Simulation summary

calcium palladium germanide CaPd₃Ge (Imma) by DFT-PBEsol -> elastic Debye temperature 259.0 K
W₂Ru₅Ir intermetallic (Amm2) by DFT-PBEsol -> elastic Debye temperature 490.4 K
scandium selenide Sc₆Se₅ (C2/m) by DFT-r2SCAN -> elastic Debye temperature 341.5 K
rubidium magnesium arsenide RbMgAs (P4/nmm) by DFT-r2SCAN -> elastic Debye temperature 239.6 K
KIn2GaI4 (P2/m) by DFT-PBEsol -> elastic Debye temperature 124.6 K
Ge2 Si2 Ta1 Ti1 (F222) by DFT-PBEsol -> elastic Debye temperature 507.9 K
NbRh₂Co intermetallic (P4/mmm) by DFT-r2SCAN -> elastic Debye temperature 512.9 K
ruthenium tin silicide Ru₅Sn₂Si (I4/mmm) by PET-OMat-S (machine-learned potential) (remark: doubtful: it relaxed to a cell whose proportions differ from the given one's by over 8%) -> elastic Debye temperature 325.2 K